When Ge in No. 227 (tensile axis ∥ [110], all other σ_ij = 0) is calculated with HSE06 on r2SCAN geometries (remark: on a coarse k-mesh that may miss the band edges), the band gap at the r2SCAN maximum stress is 0.00 eV.
When As(Si)–C(O) in α-quartz SiO2 (charge 0, spin 1/2, about C1 symmetry, nucleus: O with 2 Si at 1.60 to 1.61 Å, 2.87 Å from the atom with the most spin) is calculated with DD-PBE0 on HSE06 geometries, the ¹⁷O Fermi contact term is -4.52 MHz, the ¹⁷O axial hyperfine parameter b with A∥ = a + 2b is -3.15 MHz, the ¹⁷O quadrupolar coupling constant C_Q is -4.90 MHz and the Voronoi spin population of the atom is 0.018 electrons.
We ran RPBE//r2SCAN+rVV10 on the reaction Cl* + H* → HCl(g) (recombinative desorption) with one atom from each of two neighbouring top atoms that aren't dimerised (SiH-Cl and SiH-H) on otherwise H-covered Si(001)-2×1 (2.36 nm² cell) (remark: r2SCAN+rVV10 missed its lab check on barriers; a lower path may exist) and found that its activation barrier is 2.00 eV and its reverse barrier height with respect to the products in their adsorbed state is 1.51 eV.
When SiGe (F-43m) with Bi on 3.7% of the Ge sites (8.7×10²⁰ cm⁻³) (ordered alloy, periodic array of neutral dopants, at the undoped r2SCAN lattice, no spin-orbit coupling) is calculated with HSE06 on r2SCAN geometries (remark: this method missed its lab check), the rigid-band conductivity effective mass of the pure host at the same free-electron density is 0.368 m_e and the unscreened plasmon energy of the undoped host at matched electron density in the rigid-band approximation (RBA) is 1.80 eV.
We ran r2SCAN with HSE06 band edges on As(Zr) in monoclinic ZrO2 in No. 14 (at the chemical-potential limit giving the lowest formation energy, Δμ(As) = -0.79 eV, Δμ(Zr) = -8.09 eV (elemental references)) (remark: not checked against measurements) and found that its formation energy at the VBM for charge state +1 is -0.99 eV, its formation energy at the VBM for charge state 0 is 1.73 eV, its formation energy at the VBM for charge state -1 is 3.65 eV and its E_form (E_F at midgap) is 1.04 eV.
We ran ωB97X-D3(BJ) on gaseous SiH2(SMe)⁻ (singlet, anion of: dihydrido(methanethiolato)silicon) and found that its distance between the central Si atom and a coordinating H atom is 1.538 Å, its Si–S interatomic distance is 2.229 Å, its angle subtended at Si by two H atoms is 94 deg and its angle between the Si–H and Si–S bonds is 96 deg.
When a freestanding 0.63 nm (100) film of Mo in No. 229 (slab of 4 atomic layers, ordered H adlayer (10.1 atoms/nm²) on the top surface) is calculated with r²SCAN (remark: this method missed its lab check on elements' work functions), the average work function of the top and bottom surfaces is 4.20 eV.
When an O atom (bonded to 1 In, 2 Ga and 1 Zn at 1.95 to 2.31 Å) in amorphous In-Ga-Zn oxide (In:Ga:Zn = 3:2:1) (defect-free, quenched sample 2) is calculated with r2SCAN with semicore states (remark: such values missed their lab check; a learned potential made the glass), the ¹⁷O quadrupole coupling constant (C_Q) is 3.15 MHz.